Relaxed structures from a DFT study of interstitial O near the interface of amorphous Al2O3 on bixbyite In2O3(001)

They can include metastable forms and reference structures, such as a clean host or a free molecule. Learned potentials proposed many of the starting structures, and made any amorphous part.

A periodic cell (Al44In48O139), relaxed in HSE06:
231
Lattice="10.1571 0 0 0 10.1571 0 0 0 26.5713" pbc="T T T"
O 9.607 3.224 0.006
O 6.471 4.003 0.188
O 1.968 4.513 0.282
O 3.887 9.493 0.367
In 2.693 7.784 0.961
In 7.889 2.69 1.133
In 0.1 4.952 1.1
In 0.229 9.845 1.089
In 2.725 2.796 1.249
In 7.628 7.759 1.161
In 5.304 0.578 1.261
In 5.367 5.44 1.282
O 9.325 1.244 2.112
O 6.327 9.097 2.14
O 1.205 6.437 2.153
O 4.204 4.05 2.251
O 4.017 6.799 2.337
O 1.728 9.173 2.423
O 8.752 4.135 2.493
O 6.808 6.349 2.539
O 9.088 8.671 2.488
O 3.672 1.347 2.56
O 6.508 1.734 2.64
O 1.381 3.634 2.692
In 7.834 0.127 3.337
In 2.66 5.249 3.325
In 9.987 2.678 3.695
In 0.49 7.761 3.66
In 5.53 7.77 3.677
In 4.921 2.683 3.774
In 2.672 0.159 4.001
In 7.799 5.226 4.071
O 1.355 1.701 4.842
O 6.447 3.685 4.832
O 9.113 6.809 4.81
O 4.012 8.729 4.762
O 8.752 1.277 4.874
O 3.663 4.139 4.918
O 1.735 6.36 4.886
O 6.795 9.193 4.86
O 6.324 6.441 5.24
O 1.259 9.113 5.212
O 4.103 1.338 5.285
O 9.209 4.035 5.266
In 0.158 0.496 6.228
In 2.689 2.707 6.233
In 7.779 2.698 6.235
In 5.222 4.904 6.245
In 0.16 5.589 6.228
In 2.675 7.779 6.22
In 7.757 7.781 6.215
In 5.231 9.968 6.213
O 6.343 1.363 7.181
O 1.271 4.051 7.207
O 4.096 6.441 7.2
O 9.183 9.122 7.175
O 3.643 9.207 7.544
O 1.716 1.285 7.585
O 9.118 1.725 7.64
O 6.796 4.125 7.558
O 8.732 6.363 7.554
O 1.335 6.818 7.647
O 6.408 8.755 7.623
O 4.026 3.669 7.677
In 7.753 0.168 8.401
In 2.68 5.245 8.435
In 0.496 2.705 8.762
In 5.569 2.705 8.774
In 4.859 7.798 8.751
In 9.945 7.785 8.76
In 2.673 0.167 9.105
In 7.765 5.248 9.091
O 6.407 6.824 9.828
O 6.786 1.287 9.934
O 4.012 1.732 9.927
O 9.11 3.666 9.86
O 1.322 8.763 9.882
O 8.719 9.211 9.925
O 1.704 4.129 9.979
O 3.628 6.39 9.958
O 6.362 4.068 10.296
O 9.184 6.436 10.324
O 4.077 9.155 10.312
O 1.248 1.365 10.35
In 5.187 0.536 11.318
In 2.672 2.684 11.34
In 7.774 2.714 11.273
In 0.131 4.88 11.295
In 5.237 5.607 11.27
In 2.672 7.824 11.295
In 7.715 7.793 11.269
In 0.111 10 11.295
O 4.123 4.041 12.16
O 6.281 9.141 12.213
O 1.225 6.429 12.335
O 9.164 1.371 12.361
O 6.409 1.812 12.627
O 8.743 4.121 12.619
O 6.78 6.367 12.589
O 9.083 8.777 12.622
O 1.668 9.19 12.649
O 1.348 3.651 12.743
O 4.014 6.876 12.675
O 3.611 1.309 12.837
In 7.661 0.13 13.42
In 2.724 5.273 13.375
In 4.907 2.734 13.846
In 0.374 7.743 13.779
In 9.983 2.722 13.899
In 5.502 7.75 13.912
In 7.854 5.305 14.129
In 2.555 0.052 14.273
O 3.844 4.277 14.803
O 8.887 6.981 14.826
O 6.956 8.96 14.867
O 4.16 9.052 14.977
O 1.036 1.382 15.058
O 6.694 3.584 15.066
O 8.651 1.13 15.173
O 5.776 1.263 15.213
O 2.102 6.258 15.236
O 9.317 4.151 15.303
O 6.123 6.178 15.256
O 1.098 8.883 15.418
Al 7.238 2.016 15.777
Al 7.956 8.042 15.927
Al 10.113 0.154 16.044
Al 4.766 0.137 16.084
O 3.31 1.139 16.244
Al 5.993 4.751 16.23
Al 3.027 4.902 16.27
O 1.581 3.83 16.365
Al 1.895 2.066 16.725
Al 0.046 4.763 16.673
Al 1.63 7.276 16.654
O 9.117 9.043 16.856
O 4.611 4.095 17.12
O 0.057 6.494 17.151
O 7.423 4.891 17.372
O 7.069 7.628 17.397
O 0.569 1.07 17.505
O 7.312 2.078 17.546
O 2.776 6.066 17.628
O 5.57 9.92 17.585
O 1.406 8.464 18.018
O 9.764 3.943 18.261
Al 9.796 8.098 18.31
O 2.439 2.781 18.447
Al 8 3.506 18.384
Al 7.558 6.306 18.42
Al 4.159 3.215 18.572
Al 5.817 8.305 18.594
Al 6.502 0.84 18.716
O 4.105 7.91 18.888
Al 0.391 0.719 19.219
Al 1.08 3.597 19.322
Al 2.579 8.684 19.317
O 5.124 1.929 19.434
Al 3.352 6.204 19.363
O 6.209 6.626 19.437
O 8.899 6.905 19.448
O 3.114 0.323 19.488
O 9.487 9.507 19.517
O 7.011 3.98 19.734
O 4.289 4.583 19.661
O 6.65 9.453 19.689
O 7.722 1.445 20.023
O 1.81 0.008 20.099
O 0.202 2.244 20.121
O 1.873 4.845 20.261
O 2.144 7.287 20.294
Al 5.955 5.356 20.635
Al 8.121 9.84 20.694
Al 4.152 1.036 20.862
Al 6.544 2.616 20.891
O 4.322 6.266 21.25
Al 8.582 6.783 21.257
Al 3.719 4.239 21.421
O 3.172 2.446 21.545
Al 9.289 2.287 21.591
Al 1.69 6.154 21.635
O 5.676 1.24 21.787
O 5.481 3.951 21.783
O 7.319 5.702 21.777
O 7.887 8.37 21.813
O 3.798 9.526 21.818
O 9.19 0.54 21.999
O 10.075 6.122 22.004
O 7.795 2.981 22.108
Al 4.011 7.728 22.216
O 0.188 3.392 22.517
O 2.525 4.668 22.686
Al 1.869 2.866 22.834
O 2.417 7.357 22.862
O 1.507 1.001 22.99
Al 6.973 4.256 23.099
Al 2.958 0.032 23.213
Al 0.019 0.094 23.402
Al 9.995 4.965 23.407
Al 6.957 8.293 23.368
Al 5.783 1.205 23.533
O 5.241 7.735 23.518
O 0.14 8.595 23.972
O 6.931 10.021 24.015
O 4.143 0.948 24.138
O 6.205 2.753 24.198
O 8.47 4.697 24.179
O 6.157 5.393 24.203
O 7.982 7.403 24.461
Al 1.79 7.721 24.543
O 1.679 3.175 24.614
O 0.891 5.888 24.566
O 2.54 9.364 24.66
O 9.508 1.069 24.788
Al 4.859 6.363 24.912
Al 2.348 4.885 25.176
O 4.13 4.6 25.319
Al 7.53 5.828 25.266
Al 7.961 0.353 25.403
Al 9.489 7.794 25.415
O 3.162 6.822 25.467
Al 0.493 2.265 25.581
Al 5.29 3.289 25.6
Al 3.252 0.487 25.763
O 6.054 6.73 26.312
O 0.914 8.094 26.338
O 8.652 9.159 26.339
O 1.612 1.185 26.539
O 6.971 1.166 26.543
O 4.241 2.019 26.451
O 8.822 6.357 26.56

A periodic cell (Al44In48O139, charge -1, net moment 1 μB), relaxed in HSE06:
231
Lattice="10.1571 0 0 0 10.1571 0 0 0 26.5713" pbc="T T T"
O 6.554 3.988 0.141
O 1.992 4.602 0.286
O 3.851 9.428 0.283
In 2.646 7.741 0.93
In 0.088 4.909 1.035
In 7.893 2.64 1.109
In 2.702 2.781 1.135
In 0.201 9.802 1.065
In 5.254 0.531 1.203
In 5.275 5.372 1.169
In 7.568 7.716 1.158
O 9.303 1.197 2.113
O 6.267 9.063 2.133
O 4.181 3.993 2.223
O 1.138 6.387 2.175
O 3.964 6.752 2.294
O 1.698 9.133 2.425
O 3.644 1.31 2.513
O 8.749 4.097 2.475
O 6.731 6.285 2.504
O 9.038 8.632 2.49
O 6.48 1.691 2.608
O 1.378 3.562 2.644
In 7.797 0.096 3.315
In 2.617 5.2 3.276
In 0.459 7.734 3.646
In 5.484 7.716 3.64
In 4.898 2.647 3.727
In 9.974 2.647 3.662
In 2.65 0.137 3.965
In 7.773 5.196 4.025
O 3.993 8.699 4.747
O 1.337 1.681 4.836
O 6.423 3.653 4.815
O 9.085 6.779 4.804
O 6.769 9.162 4.849
O 8.73 1.25 4.865
O 3.641 4.115 4.895
O 1.722 6.326 4.883
O 9.194 4.014 5.249
O 6.304 6.415 5.223
O 1.241 9.092 5.209
O 4.085 1.312 5.26
In 0.143 0.482 6.211
In 2.678 2.691 6.21
In 7.767 2.68 6.211
In 5.204 4.879 6.215
In 0.146 5.568 6.209
In 2.661 7.758 6.199
In 7.738 7.76 6.194
In 5.219 9.948 6.187
O 6.329 1.347 7.173
O 1.264 4.041 7.206
O 4.092 6.425 7.196
O 9.168 9.111 7.17
O 3.635 9.192 7.537
O 1.71 1.278 7.582
O 9.111 1.721 7.636
O 6.791 4.116 7.551
O 8.726 6.358 7.553
O 1.327 6.806 7.644
O 6.402 8.742 7.615
O 4.018 3.655 7.665
In 7.745 0.161 8.389
In 2.68 5.242 8.426
In 4.855 7.791 8.74
In 9.947 7.786 8.749
In 0.493 2.703 8.755
In 5.574 2.707 8.763
In 2.68 0.17 9.096
In 7.763 5.25 9.083
O 6.413 6.835 9.838
O 6.796 1.298 9.928
O 4.018 1.743 9.93
O 9.12 3.677 9.869
O 1.326 8.766 9.883
O 8.725 9.219 9.925
O 1.708 4.138 9.98
O 3.631 6.395 9.962
O 1.257 1.375 10.35
O 6.368 4.08 10.299
O 9.191 6.442 10.326
O 4.087 9.166 10.309
In 5.199 0.551 11.315
In 2.68 2.704 11.341
In 7.79 2.732 11.273
In 0.145 4.9 11.303
In 5.253 5.628 11.28
In 2.685 7.84 11.299
In 7.731 7.807 11.276
In 0.122 10.01 11.294
O 4.131 4.069 12.169
O 6.298 9.164 12.216
O 9.184 1.394 12.368
O 1.24 6.453 12.357
O 6.421 1.839 12.614
O 8.763 4.143 12.646
O 6.805 6.389 12.61
O 9.106 8.787 12.629
O 4.035 6.9 12.685
O 1.691 9.22 12.652
O 3.621 1.345 12.842
O 1.364 3.678 12.751
In 7.685 0.159 13.416
In 2.737 5.301 13.401
In 4.929 2.777 13.838
In 0.414 7.784 13.808
In 9.998 2.763 13.927
In 5.521 7.773 13.933
In 7.892 5.341 14.164
In 2.554 0.108 14.282
O 3.86 4.303 14.819
O 8.941 7.01 14.871
O 6.998 8.979 14.854
O 4.178 9.114 14.972
O 1.069 1.467 15.098
O 6.733 3.615 15.065
O 8.683 1.162 15.183
O 5.806 1.302 15.174
O 6.133 6.179 15.268
O 2.158 6.329 15.263
O 9.372 4.192 15.359
O 1.113 8.972 15.419
Al 7.263 2.046 15.772
Al 8.014 8.103 15.931
Al 0.001 0.22 16.101
Al 4.778 0.213 16.065
O 3.342 1.218 16.279
Al 6.045 4.757 16.262
Al 3.102 4.976 16.299
O 1.641 3.924 16.438
Al 1.725 7.311 16.72
Al 1.921 2.143 16.774
Al 0.077 4.786 16.769
O 9.147 9.094 16.894
O 4.652 4.119 17.151
O 0.168 6.518 17.234
O 7.084 7.65 17.35
O 7.498 4.893 17.384
O 7.315 2.126 17.527
O 5.652 9.982 17.511
O 0.632 1.123 17.555
O 3.019 6.222 17.616
O 1.446 8.555 18.02
Al 9.837 8.184 18.346
O 9.801 3.968 18.386
Al 7.513 6.33 18.394
O 2.429 2.854 18.518
Al 8.026 3.488 18.451
Al 5.886 8.427 18.494
Al 4.155 3.257 18.608
Al 6.511 0.894 18.698
O 4.185 8.21 18.912
O 6.007 6.546 19.24
Al 0.746 0.735 19.31
O 4.994 1.841 19.35
Al 3.769 6.428 19.325
Al 2.593 8.778 19.348
O 8.811 7.001 19.432
Al 1.11 3.6 19.503
O 6.822 9.464 19.575
O 9.699 9.578 19.583
O 2.462 0.321 19.75
O 6.921 3.977 19.708
O 4.221 4.613 19.716
O 7.696 1.518 19.967
O 2.224 7.245 20.117
O 0.296 2.198 20.249
O 1.833 4.743 20.636
Al 5.926 5.34 20.616
Al 8.217 9.93 20.661
Al 3.988 1.035 20.787
Al 6.556 2.618 20.925
O 4.421 6.394 21.18
Al 8.527 6.874 21.248
O 3.117 2.451 21.533
Al 3.658 4.221 21.505
Al 1.574 6.33 21.46
O 5.604 1.268 21.712
Al 9.399 2.326 21.744
O 7.281 5.768 21.702
O 3.861 9.504 21.734
O 5.48 3.969 21.78
O 7.866 8.443 21.806
O 9.111 0.601 22.043
O 10.019 6.215 21.965
O 1.268 9.339 22.045
O 7.846 3.045 22.077
Al 4.035 7.753 22.222
O 0.266 3.497 22.611
O 2.408 7.259 22.767
Al 1.951 2.899 23.008
Al 2.725 10.088 23.036
Al 6.925 4.241 23.088
O 2.877 4.497 23.09
O 1.431 1.177 23.152
Al 0.072 10.089 23.288
Al 9.951 5.043 23.396
Al 6.926 8.31 23.366
Al 5.647 1.16 23.467
O 5.222 7.727 23.54
O 4 0.871 24.015
O 0.055 8.471 24.044
O 6.837 10.016 23.999
O 6.131 2.708 24.141
O 8.421 4.719 24.143
O 6.095 5.362 24.181
O 0.884 5.87 24.535
O 7.909 7.382 24.466
Al 1.719 7.633 24.475
O 2.464 9.272 24.562
O 9.478 0.955 24.754
O 1.691 3.146 24.778
Al 4.847 6.376 24.908
Al 2.42 4.85 25.114
Al 7.471 5.797 25.267
Al 7.92 0.314 25.36
O 3.131 6.772 25.364
Al 0.455 2.144 25.53
Al 9.422 7.752 25.459
Al 3.197 0.394 25.639
Al 5.331 3.234 25.613
O 4.219 4.62 25.615
O 6.04 6.731 26.301
O 4.234 1.954 26.386
O 0.865 8.054 26.391
O 8.575 9.121 26.356
O 1.587 1.089 26.515
O 6.939 1.147 26.509
O 9.615 3.139 26.56
O 8.784 6.311 26.551

A periodic cell (Al44In48O139, charge -1, net moment 1 μB), relaxed in HSE06:
231
Lattice="10.1571 0 0 0 10.1571 0 0 0 26.5713" pbc="T T T"
O 9.588 3.166 0.015
O 6.508 3.959 0.211
O 1.955 4.513 0.206
O 3.867 9.443 0.344
In 2.668 7.732 0.918
In 0.1 4.927 1.036
In 7.604 7.721 1.149
In 0.217 9.806 1.083
In 7.884 2.65 1.152
In 2.717 2.8 1.187
In 5.318 5.394 1.214
In 5.273 0.539 1.256
O 9.314 1.206 2.124
O 1.184 6.402 2.138
O 6.308 9.066 2.138
O 4.188 4.018 2.245
O 3.993 6.765 2.306
O 1.715 9.13 2.419
O 3.651 1.326 2.544
O 8.762 4.115 2.49
O 6.77 6.305 2.518
O 9.068 8.633 2.48
O 6.491 1.694 2.648
O 1.382 3.603 2.658
In 7.822 0.097 3.333
In 2.644 5.221 3.302
In 0.482 7.732 3.644
In 9.987 2.662 3.678
In 5.51 7.731 3.653
In 4.905 2.66 3.758
In 2.659 0.138 3.98
In 7.788 5.205 4.046
O 4.005 8.705 4.75
O 1.348 1.688 4.836
O 6.436 3.665 4.824
O 9.104 6.789 4.804
O 8.745 1.258 4.872
O 3.652 4.123 4.912
O 1.729 6.339 4.876
O 6.785 9.167 4.855
O 6.317 6.422 5.231
O 1.252 9.097 5.206
O 4.091 1.317 5.276
O 9.204 4.019 5.26
In 0.152 0.485 6.22
In 2.684 2.693 6.226
In 7.774 2.684 6.224
In 5.216 4.887 6.235
In 0.153 5.574 6.221
In 2.67 7.765 6.21
In 7.75 7.764 6.206
In 5.227 9.952 6.2
O 6.337 1.351 7.175
O 1.269 4.042 7.206
O 4.094 6.43 7.196
O 9.177 9.111 7.17
O 3.639 9.196 7.538
O 1.713 1.277 7.582
O 9.117 1.719 7.638
O 6.796 4.117 7.554
O 8.73 6.356 7.553
O 1.331 6.809 7.64
O 6.405 8.744 7.618
O 4.024 3.659 7.672
In 7.75 0.161 8.398
In 2.681 5.24 8.434
In 4.858 7.793 8.75
In 0.495 2.701 8.763
In 5.574 2.703 8.774
In 9.947 7.783 8.758
In 2.678 0.166 9.103
In 7.764 5.247 9.092
O 6.412 6.828 9.832
O 6.792 1.292 9.929
O 4.014 1.736 9.927
O 9.115 3.67 9.864
O 1.326 8.763 9.877
O 8.724 9.211 9.923
O 1.704 4.131 9.979
O 3.629 6.393 9.958
O 1.254 1.367 10.347
O 6.365 4.072 10.297
O 9.188 6.436 10.324
O 4.084 9.16 10.308
In 5.191 0.545 11.324
In 2.675 2.692 11.347
In 7.785 2.721 11.279
In 0.137 4.887 11.306
In 5.245 5.617 11.28
In 2.677 7.834 11.302
In 7.725 7.8 11.281
In 0.119 10.004 11.301
O 4.122 4.057 12.16
O 6.294 9.156 12.211
O 1.231 6.443 12.343
O 9.176 1.383 12.361
O 6.412 1.829 12.618
O 8.754 4.129 12.632
O 6.79 6.374 12.596
O 9.097 8.782 12.625
O 1.685 9.21 12.645
O 1.353 3.66 12.749
O 4.024 6.891 12.679
O 3.617 1.328 12.836
In 7.675 0.149 13.429
In 2.726 5.29 13.39
In 0.396 7.763 13.805
In 9.994 2.734 13.932
In 4.916 2.754 13.851
In 5.506 7.769 13.926
In 7.875 5.32 14.146
In 2.554 0.084 14.29
O 3.856 4.295 14.804
O 8.902 6.995 14.83
O 6.973 8.968 14.855
O 4.181 9.1 14.974
O 1.047 1.413 15.092
O 6.71 3.617 15.062
O 8.666 1.162 15.168
O 5.803 1.298 15.194
O 2.121 6.289 15.246
O 9.341 4.169 15.335
O 6.136 6.202 15.268
O 1.121 8.928 15.407
Al 7.261 2.053 15.782
Al 7.967 8.059 15.927
Al 4.782 0.192 16.082
Al 10.15 0.178 16.084
O 3.334 1.2 16.241
Al 6.024 4.773 16.248
Al 3.051 4.918 16.28
O 1.607 3.849 16.382
Al 0.073 4.77 16.722
Al 1.667 7.283 16.704
Al 1.915 2.09 16.798
O 9.133 9.057 16.828
O 4.635 4.131 17.131
O 0.089 6.504 17.169
O 7.461 4.912 17.372
O 7.083 7.655 17.402
O 7.349 2.135 17.539
O 5.661 9.986 17.532
O 0.606 1.074 17.564
O 2.835 6.09 17.628
O 1.405 8.509 18.007
O 9.811 3.978 18.331
Al 9.796 8.135 18.308
Al 8.038 3.534 18.424
Al 7.531 6.32 18.433
O 2.45 2.854 18.498
Al 4.173 3.282 18.605
Al 5.832 8.394 18.561
Al 6.51 0.912 18.711
O 4.128 8.003 18.801
O 3.412 0.303 19.348
Al 0.441 0.664 19.311
Al 3.552 6.362 19.307
Al 2.598 8.851 19.325
O 5.211 2.069 19.431
O 6.151 6.645 19.41
O 8.873 6.923 19.448
Al 1.105 3.588 19.451
O 9.38 9.531 19.461
O 7.037 4.067 19.744
O 4.236 4.654 19.687
O 6.608 9.52 19.696
O 7.724 1.505 20.008
O 2.18 7.261 20.136
O 0.204 2.231 20.167
O 1.607 9.985 20.299
O 1.843 4.734 20.598
Al 5.923 5.387 20.651
Al 8.083 9.892 20.68
Al 4.124 1.018 20.794
Al 6.522 2.652 20.865
Al 8.514 6.83 21.242
O 4.351 6.33 21.251
O 3.152 2.419 21.533
Al 3.657 4.247 21.494
Al 1.569 6.323 21.469
Al 9.303 2.307 21.627
O 5.656 1.253 21.757
O 5.467 3.971 21.772
O 7.271 5.756 21.798
O 7.838 8.408 21.803
O 3.824 9.492 21.843
O 9.142 0.557 22.012
O 10.016 6.176 21.969
O 7.795 3.018 22.089
Al 4.006 7.733 22.248
O 0.23 3.406 22.564
O 2.364 7.311 22.776
Al 1.915 2.815 22.91
O 1.472 0.98 23.011
Al 6.94 4.259 23.083
O 2.795 4.475 23.057
Al 2.929 0.021 23.172
Al 10.147 0.067 23.381
Al 9.973 4.986 23.37
Al 6.922 8.296 23.361
Al 5.734 1.199 23.499
O 5.223 7.718 23.558
O 0.121 8.566 23.95
O 6.88 10.015 24.015
O 4.098 0.943 24.125
O 6.183 2.732 24.191
O 8.452 4.707 24.151
O 6.129 5.367 24.214
O 7.961 7.404 24.445
O 0.895 5.856 24.512
Al 1.769 7.66 24.489
O 2.536 9.306 24.609
O 1.679 3.041 24.691
O 9.47 1.02 24.787
Al 4.86 6.359 24.928
Al 2.406 4.78 25.036
Al 7.522 5.824 25.242
Al 7.918 0.326 25.397
O 3.158 6.799 25.393
Al 9.47 7.785 25.399
O 4.197 4.606 25.545
Al 0.457 2.184 25.598
Al 5.323 3.241 25.634
Al 3.225 0.432 25.733
O 6.07 6.73 26.312
O 0.897 8.062 26.318
O 8.626 9.135 26.337
O 4.233 1.968 26.447
O 8.818 6.335 26.534
O 1.581 1.1 26.556
O 6.945 1.138 26.552

A periodic cell (Al44In48O139, charge -2), relaxed in HSE06:
231
Lattice="10.1571 0 0 0 10.1571 0 0 0 26.5713" pbc="T T T"
O 6.625 4.18 0.092
O 8.839 6.381 0.074
O 3.815 9.65 0.239
O 2.054 4.815 0.468
In 0.217 10.031 0.94
In 7.979 2.759 1.016
In 2.682 7.948 1.006
In 0.095 5.032 1.123
In 5.274 0.673 1.175
In 2.723 2.913 1.168
In 5.306 5.516 1.214
In 7.603 7.815 1.216
O 9.325 1.335 2.06
O 6.238 9.168 2.133
O 4.223 4.117 2.225
O 1.148 6.552 2.212
O 3.984 6.883 2.329
O 1.673 9.329 2.386
O 3.668 1.429 2.502
O 8.748 4.172 2.472
O 6.755 6.381 2.539
O 9.034 8.784 2.522
O 6.501 1.813 2.591
O 1.383 3.683 2.69
In 7.78 0.207 3.293
In 2.629 5.321 3.285
In 0.431 7.873 3.649
In 4.917 2.733 3.725
In 9.98 2.721 3.664
In 5.504 7.819 3.667
In 2.665 0.231 3.955
In 7.774 5.255 4.044
O 3.98 8.774 4.744
O 8.739 1.314 4.84
O 1.337 1.738 4.823
O 6.435 3.715 4.82
O 9.087 6.838 4.792
O 3.648 4.178 4.885
O 1.719 6.397 4.889
O 6.774 9.235 4.85
O 4.095 1.374 5.249
O 9.19 4.065 5.245
O 6.299 6.473 5.232
O 1.251 9.156 5.194
In 0.14 0.52 6.201
In 2.677 2.735 6.199
In 7.767 2.716 6.212
In 5.205 4.921 6.222
In 0.151 5.613 6.197
In 2.659 7.801 6.2
In 7.74 7.803 6.192
In 5.211 9.992 6.193
O 6.336 1.371 7.158
O 1.253 4.059 7.18
O 4.081 6.451 7.184
O 9.175 9.133 7.152
O 6.78 4.13 7.538
O 8.716 6.37 7.533
O 3.638 9.211 7.524
O 1.713 1.289 7.561
O 9.105 1.73 7.615
O 4.016 3.673 7.65
O 1.324 6.824 7.635
O 6.395 8.762 7.61
In 7.75 0.16 8.391
In 2.662 5.241 8.414
In 0.497 2.689 8.745
In 4.864 7.783 8.738
In 9.929 7.775 8.749
In 5.551 2.693 8.753
In 2.66 0.144 9.089
In 7.76 5.235 9.072
O 9.097 3.639 9.831
O 6.405 6.801 9.823
O 6.764 1.264 9.905
O 4.006 1.699 9.892
O 1.703 4.093 9.945
O 3.638 6.354 9.935
O 1.324 8.733 9.859
O 8.711 9.181 9.91
O 1.241 1.323 10.333
O 6.355 4.043 10.27
O 9.18 6.401 10.303
O 4.077 9.12 10.287
In 5.185 0.493 11.311
In 2.674 2.633 11.325
In 7.754 2.679 11.253
In 0.117 4.828 11.279
In 5.242 5.569 11.274
In 2.684 7.763 11.272
In 7.725 7.75 11.281
In 0.125 9.945 11.308
O 4.121 3.991 12.134
O 6.291 9.098 12.2
O 9.11 1.309 12.273
O 1.236 6.36 12.275
O 6.397 1.778 12.612
O 8.727 4.072 12.598
O 6.794 6.309 12.593
O 9.111 8.71 12.617
O 1.694 9.076 12.621
O 1.329 3.587 12.692
O 4.027 6.814 12.67
O 3.628 1.234 12.786
In 2.715 5.198 13.35
In 7.663 0.075 13.418
In 9.976 2.6 13.841
In 0.41 7.636 13.775
In 4.899 2.653 13.857
In 5.536 7.65 13.944
In 7.854 5.208 14.165
In 2.584 10.095 14.241
O 0.911 1.047 14.671
O 3.784 4.138 14.779
O 8.891 6.913 14.796
O 7.003 8.873 14.859
O 4.188 8.963 14.955
O 6.657 3.507 15.102
O 8.592 1.057 15.15
O 5.756 1.161 15.192
O 2.002 6.098 15.171
O 9.299 3.965 15.274
O 6.095 6.038 15.251
O 1.095 8.668 15.483
Al 7.204 1.938 15.78
Al 8.051 8.01 15.929
Al 10.153 0.12 15.994
Al 4.758 0.042 16.093
O 3.281 1.034 16.192
Al 2.971 4.781 16.215
Al 6.039 4.674 16.329
O 1.592 3.638 16.401
Al 0.002 4.472 16.706
Al 1.459 7.111 16.654
Al 1.976 1.933 16.947
O 9.153 9.029 16.931
O 10.123 6.181 17.098
O 4.602 4.045 17.172
O 0.595 1.014 17.339
O 7.108 7.521 17.31
O 7.493 4.774 17.437
O 7.175 2.01 17.536
O 2.766 6.014 17.495
O 5.537 9.817 17.608
O 1.442 8.264 18.152
O 9.717 3.623 18.304
Al 7.859 6.299 18.314
O 2.482 2.677 18.543
Al 7.962 3.303 18.492
Al 9.872 8.507 18.511
Al 5.958 8.205 18.587
Al 6.449 0.788 18.733
Al 4.165 3.197 18.663
O 4.212 7.783 18.858
Al 3.23 6.088 19.196
Al 1.022 3.369 19.349
Al 2.735 8.634 19.346
O 4.979 1.782 19.409
O 6.508 6.594 19.431
O 9.046 7.123 19.416
O 6.905 9.41 19.572
O 4.171 4.603 19.739
O 2.612 0.172 19.845
O 6.998 3.936 19.8
O 1.577 4.943 19.852
O 9.821 9.636 19.879
O 7.704 1.504 19.958
O 2.426 7.209 20.451
Al 0.98 0.471 20.591
O 0.507 2.196 20.575
Al 6.23 5.415 20.694
Al 8.227 10.015 20.771
Al 4.104 1.026 20.907
Al 6.756 2.614 21.042
Al 8.636 7.01 21.199
Al 1.489 5.919 21.305
O 4.756 6.216 21.451
Al 4.029 4.38 21.556
O 3.247 2.614 21.743
O 4.158 9.454 21.68
O 5.73 1.311 21.789
O 7.592 5.74 21.813
O 7.867 8.492 21.832
O 5.72 3.977 21.857
O 10.156 6.558 22.009
O 9.2 0.636 22.148
Al 9.647 2.427 22.123
O 8.008 3.013 22.24
Al 4.237 7.694 22.184
O 1.526 10.135 22.176
O 0.332 4.083 22.379
O 2.631 5.008 22.424
Al 1.916 3.329 22.906
Al 7.119 4.312 23.144
O 2.775 7.91 23.145
Al 2.988 9.727 23.082
Al 9.955 5.426 23.435
Al 7.065 8.343 23.427
Al 0.277 0.14 23.532
Al 5.756 1.167 23.538
O 0.733 1.978 23.467
O 5.382 7.763 23.607
O 4.133 0.688 24.028
O 0.041 8.592 24.044
O 6.949 10.042 24.067
O 6.173 2.738 24.189
O 8.56 4.768 24.254
O 6.176 5.347 24.273
O 8.008 7.33 24.494
O 0.919 6.182 24.641
Al 1.728 7.962 24.624
O 2.054 9.837 24.639
O 1.907 3.637 24.682
Al 4.947 6.536 24.938
O 9.556 0.944 25.125
Al 0.556 2.419 25.323
Al 2.404 5.231 25.391
Al 7.533 5.777 25.401
Al 7.96 0.33 25.456
Al 5.359 3.487 25.531
O 4.205 4.867 25.542
O 3.176 7.042 25.547
Al 9.467 7.796 25.475
Al 3.198 0.687 25.633
O 4.285 2.185 26.325
O 6.095 6.844 26.348
O 0.895 8.25 26.414
O 8.547 9.1 26.4
O 1.684 1.478 26.488
O 9.716 3.353 26.478
O 6.984 1.216 26.561
